Computed values

We ran one-shot HSE06 on r2SCAN+rVV10 orbitals and geometries on a free-standing (100) film of 2 cation layers cut from body-centred tetragonal (P42/mnm) AlN (orientation given in the axes of a 5.3 × 5.3 × 3.1 Å cell, both faces clean) (remark: not checked against measurements) and found that its energy of the crystal that it was cut from relative to the bulk wurtzite (P63mc) phase is 66.6 meV per cation.